First-principles data

## MgIr3 (No. 44)
PET-OMat-S (machine-learned potential) results
remark: without LO-TO splitting
highest optical phonon frequency at Γ: 339 1/cm

## VNO2F6 (No. 65), external pressure of 2 GPa
r²SCAN+D3(BJ) results
remark: without LO-TO splitting
highest optical phonon frequency at Γ: 2458 1/cm

## BeHF (I212121), -3% biaxial strain in the (100) plane, other dimensions held
DFT-r2SCAN results
remark: without LO-TO splitting
highest optical phonon frequency at Γ: 2054 1/cm

## ZrGa2Si (No. 123)
PET-MAD-S 1.6 (machine-learned potential) results
remark: without LO-TO splitting
highest optical phonon frequency at Γ: 303 1/cm

## SnWS2Te2 (No. 187)
r²SCAN+rVV10 results
remark: without LO-TO splitting
highest optical phonon frequency at Γ: 359 1/cm

## VPt (No. 221)
DFT-HSE06 results
remark: without LO-TO splitting
highest optical phonon frequency at Γ: 158 1/cm

## Ba3Ti2S7 (No. 139), external pressure of 0.5 GPa
DFT-PBEsol results
remark: without LO-TO splitting
highest optical phonon frequency at Γ: 335 1/cm

## Fr2CsCuF6 (No. 225), using the Fr2CsAgF6 cell parameters
DFT-PBEsol results
remark: without LO-TO splitting
highest optical phonon frequency at Γ: 441 1/cm